{"formula": "hydroxylated m-HfO2(-111) slab with 2.3 singly coordinated and 2.3 bridge-bonded OH groups per nm² of surface", "case": "Cl atom (in AlClHO; bonded to Al) of the adsorbed product of the step O-AlMeCl* + H2O → O-AlCl(OH)* + CH4 (earlier: AlMe2Cl monomer binds at O-H and loses Me as CH4), coverage 0.76 per nm²", "xc": "r2SCAN+rVV10", "remark": "the product may have lower forms", "r(Cl-Al) [Å]": 2.10, "Δz above the uppermost heavy atom of the adsorbate-free surface [Å]": 2.5}
{"formula": "CH2C(O)CHC(C)O(ads) → CH2C(O)CHCO(ads) + C(ads) on Rh(100)", "xc": "harmonic transition-state theory on RPBE//rev-vdW-DF2", "log10 k_fwd (s⁻¹) at 200 °C": 3.0, "log10 k_fwd (s⁻¹) at 300 °C": 4.8, "log10 k_fwd (s⁻¹) at 400 °C": 6.1, "log10 of the reverse rate constant in s⁻¹ at 300 °C, per site at unit coverages": -0.7}
{"formula": "aqueous cleavage of the Si-N bond of Si(OSi(OH)3)(OH)2-NHSiH3 (a cluster model of nitride with silica on it) by HF with H3PO4", "case": "3 further explicit waters, etchant at 1 mol/L, its parts already together, associative path", "xc": "LC-ωPBE-D3(BJ)/SMD//B3LYP-D4", "remark": "this method missed its lab check; ωB97M-V's Si-N barriers are far below those from measured etch rates", "Δ‡G at 25 °C (greatest increase from the reactants or any preceding local minimum) [kJ mol⁻¹]": 23.9, "log₁₀(k_TST/s⁻¹) per bond (25 °C, [preassociated etchant] = 1 M)": 8.6}
{"formula": "elementary step *Al(CH3)3Cl + *MoCl4 → *Al(CH3)2Cl + *Mo(CH3)Cl4 on the Mo(111) surface", "xc": "optB88-vdW//rev-vdW-DF2", "remark": "the same calculation in rev-vdW-DF2 missed its lab check; the path may rise further; the barrier may be far too high, as the path may not begin at the reactant's lowest pose; only an estimate, as no saddle converged; further bonds break past the saddle", "activation barrier with respect to the separately adsorbed reactants [eV]": 0.50}
{"formula": "amorphous In-Zn oxide (In:Zn = 2:1)", "case": "O atom (bonded to 2 In and 2 Zn; to 2 In and 1 Zn without the defect; 3.54 Å from the defect) at interstitial H (charge +1; as a hydroxyl; nearest metals Zn at 2.4 Å, In at 2.6 Å, In at 2.8 Å, In at 2.8 Å and In at 3.4 Å)", "xc": "r2SCAN", "remark": "not checked against measurements; a learned potential made the glass; includes a lasting rearrangement of the glass; without the cell's charged background, about 0.2 eV higher per unit of positive charge; with the core hole its sign may differ", "O 1s XPS binding energy shift (initial-state approximation) referenced to the mean of all O sites in the defect-free film [eV]": -0.24, "initial-state O 1s core-level binding energy shift relative to the same atom in the defect-free structure [eV]": 0.45}
{"formula": "amorphous In-Ga mixed oxide with a molar In-to-Ga ratio of 3:1", "case": "O atom (bonded to 3 Ga; to 4 Ga without the defect; 3.56 Å from the defect) at interstitial H (charge +1; as a hydroxyl; nearest metals Ga at 2.4 Å, In at 2.6 Å, In at 2.7 Å, In at 2.8 Å and In at 3.1 Å)", "xc": "LAK on r2SCAN geometries", "remark": "such values missed their lab check; a learned potential made the glass", "electric quadrupole coupling constant C_Q of the O-17 nucleus [MHz]": 3.30}
{"formula": "gaseous Ti(OMe)3(OSiMe3)", "case": "name: trimethoxo(trimethylsiloxo)titanium", "xc": "ωB97M-V without VV10//ωB97X-D3(BJ)", "remark": "not checked against measurements", "rotationally averaged electronic polarisability in the static limit [Å^3]": 23.2}
{"formula": "monoclinic As2Se3", "sg": "P21/c", "case": "interstitial Au", "xc": "r2SCAN+rVV10 with HSE06 band edges", "remark": "a lower state may be missing", "no-phonon line energy for hole trapping by the defect in charge state -1 [eV]": 1.13, "dFC (hole capture, initial charge state -1) [eV]": 0.45, "average vibrational quantum for hole capture by a center of charge -1 [meV]": 15, "classical nonradiative hole-trapping barrier (defect charge -1 before capture) [eV]": 0.25, "full width at half maximum of the emission band at 300 K for hole capture at charge -1 [eV]": 0.37}
{"formula": "Cu2O(111) (clean surface)", "case": "surface O atom (bonded to 3 Cu, and to Si of the adsorbate; level with the adsorbate-free surface's top heavy atom) beside reacted SiHCl3 (split into Cl2HSi (on Cu and O) and Cl (on Cu)), coverage 0.81 per nm²", "xc": "r2SCAN+rVV10", "remark": "another termination may be more stable; the surface is metastable, as it has a lower form; includes a rearrangement of the slab; other products may be lower", "O-Cu bond length (min) [Å]": 1.91, "largest bonded O–Cu distance [Å]": 2.04, "r(O_surf–Si_ads) [Å]": 1.62}
{"formula": "non-crystalline In–Ga–Zn oxide with [In]:[Ga]:[Zn] = 5:1:6", "case": "O atom (bonded to 1 In, 1 Ga and 2 Zn; to 1 Ga and 2 Zn without the defect; 2.94 Å from the defect) at interstitial H (charge -1; as H on metal; nearest metals Zn at 1.6 Å, In at 2.0 Å, Zn at 2.4 Å, Zn at 2.6 Å and Zn at 3.2 Å)", "xc": "LAK on r2SCAN geometries", "remark": "such values missed their lab check; a learned potential made the glass; usually not the lowest form at this charge; includes a lasting rearrangement of the glass", "electric quadrupole coupling constant C_Q of the O-17 nucleus [MHz]": 2.10}
{"formula": "bare θ-TaN(0001), ending in Ta", "case": "surface Ta atom (bonded to 3 N, and to O of the adsorbate; level with the adsorbate-free surface's top heavy atom; one of 3 alike) beside reacted iPrOH (split into C3H7O (on Ta) and H (on Ta)), coverage 1.12 per nm²", "xc": "RPBE ΔSCF on r2SCAN+rVV10 geometries", "remark": "its lab check passed, but had no case like this; the surface is metastable, as it has a lower form; its calibration, in a metal, may not carry over; other products may be lower", "EB(Ta 4f7/2) (EF = 0, calibrated to one experimental line) [eV]": 22.85}
{"formula": "beta-Si3N4", "case": "carbon–germanium complex (C_Si–Ge_Si), in its lowest form at each charge", "xc": "HSE06", "remark": "the supercell may bias an open shell's anisotropy; not checked against measurements", "change in formation energy per unit tensile biaxial strain in the (001) plane for charge state -1 with the Fermi level at the valence band maximum [meV/%]": 145, "strain sensitivity of the defect formation energy under [100] uniaxial tensile stress, signed minimum over orientations (q = -1, Fermi level at VBM) [meV/%]": 20, "formation energy change per unit tensile strain under [100] uniaxial stress, highest value over orientations, q = -1, EF at the valence band maximum [meV/%]": 80}